Calculated properties

According to LDA on r²SCAN+rVV10 geometries, an MFM capacitor at V = 0 (film: Pca21 Hf₀.₅Zr₀.₅O₂ (001), both electrodes: TiN (111) with Ti termination) (8 cation planes thick, ordered alloy, rock-salt TiN strained to fit the film, abrupt single-domain model, polarization counted from cubic fluorite, polarized from bottom to top, with one O vacancy between cation planes 6 and 7 from the bottom, on a site that is threefold in the bulk, one per 79 Å², neutral cell) (remark: not checked against measurements; the film became distorted at an interface) has a vacancy formation energy E_f (O₂ reference at 0 K, no correction) of 6.58 eV.